Simulation summary

According to rev-vdW-DF2, the Al_5 cluster on H-terminated 4H-SiC(0001) (one H per top-layer Si atom) (lowest-energy isomer identified, without surface reaction) (remark: the same calculation in r2SCAN+rVV10 missed its lab check; a larger cell may hold a lower, longer shape; rests on an intact structure that is metastable against reacting with the surface) has a binding energy per atom against isolated adatoms (positive if bound) of 1.42 eV, an energy to detach one atom as an isolated adatom of 1.97 eV, an energy per atom relative to the bulk metal of 1.53 eV, a binding energy per atom against free atoms (positive if bound) of 1.82 eV and an energy to split into adsorbed clusters of 3 and 2 atoms of 2.89 eV.

According to r²SCAN-D4//ωB97X-D3(BJ), the gas-phase dissociative ionization e⁻ + OAc → CH3CO + O⁺ + 2 e⁻ (parent molecule: the neutral radical of the acetato ligand) (remark: not checked against measurements) has a thermochemical threshold energy at 0 K of 18.41 eV.

According to r²SCAN, an O atom (bonded to 3 In and 1 Zn; 3.42 Å from the defect) at an O vacancy (charge 0; the missing O was bonded to 1 Ga and 3 Zn; nearest metals Zn at 1.7 Å, Zn at 1.8 Å, Ga at 1.8 Å, Zn at 2.6 Å and In at 3.4 Å) in amorphous InGaZnO₄ (a-InGaZnO₄) (remark: not checked against measurements; a learned potential made the glass; with the core hole its sign may differ) has an initial-state O 1s binding-energy shift (relative to its element's mean in the defect-free film) of -0.01 eV and an initial-state O 1s binding-energy shift (relative to the same atom without the defect) of -0.04 eV.

According to HSE06, near-interfacial V_O defect with one H atom added, a-HfO₂ on a-In₃GaZn₂O₈ (distance from interface 1 into the amorphous In₃GaZn₂O₈: 1.2 Å) (remark: one site in one model; the passivant doesn't stay bonded at the defect) has a net spin moment (charge state +1) of 0.00 μB, a length of the H atom's shortest bond, to O (charge state +1) of 0.995 Å and an intrinsic atomic orbital (IAO) charge of the H atom (charge state +1) of 0.36 e.

According to PBEsol (partly with r²SCAN force constants) + T-matrix and Boltzmann transport, boron replacing tin (B_Sn) in cassiterite (SnO₂) (charge state -1, off-site B (interstitial–vacancy-like), free-carrier scattering neglected, defect concentration 1×10²⁰ cm⁻³) (remark: the same calculation in r2SCAN missed its lab check on dopants that give free carriers; the defect's scattering is probably a little low) has a mean phonon-defect scattering rate (1.5 THz) of 5.2 ns⁻¹, a mean phonon-defect scattering rate (2 THz) of 20 ns⁻¹, a mean phonon-defect scattering rate (3 THz) of 100 ns⁻¹, a mean phonon-defect scattering rate (4 THz) of 150 ns⁻¹, a mean phonon-defect scattering rate (6 THz) of 140 ns⁻¹ and a mean phonon-defect scattering rate (8 THz) of 150 ns⁻¹.

At the ωB97M-V/SMD//B3LYP-D4 level, Si-Si scission by OH⁻(aq) (Si model cluster: SiH₂(OH)-SiF₃) (3 additional explicit water molecules, 1 M etchant, associative mechanism) (remark: this method missed its lab check) shows a Gibbs energy of the reactant complex relative to the separated reactants (25 °C) of -24.6 kJ/mol, a Gibbs energy of the first transition state relative to the separated reactants (Si-O forms and 2 H transfers, 25 °C) of 22.0 kJ/mol, a Gibbs energy of the first intermediate relative to the separated reactants (adduct, 25 °C) of -33.6 kJ/mol, a Gibbs energy of the second transition state relative to the separated reactants (Si-Si breaks, 25 °C) of -28.8 kJ/mol, a Gibbs energy of the second intermediate relative to the separated reactants (with the bond broken and a new group on the center, 25 °C) of -70.4 kJ/mol and a Gibbs energy of the third transition state relative to the separated reactants (2 Si-O bonds form and H transfer, 25 °C) of -18.1 kJ/mol.

At the rev-vdW-DF2 level, the reaction IrI3* → IrI2* + I* on Si-terminated IrSi(011) (axes b < a < c) shows a Ir-I distance in the transition state (breaking bond) of 3.26 Å, a magnitude of the transition state's imaginary frequency (rigid slab) of 27 cm-1, a net Bader charge on the adsorbate in the transition state of -1.09 e and a zero-point correction to the forward barrier of 0.00 eV.

According to r²SCAN-D4//PBE0-D3(BJ), the gas-phase reaction TaCl4(NHiPr) → TaCl4(NH2) + propene (remark: not checked against measurements) has a reaction enthalpy at 298 K of 76.2 kJ/mol.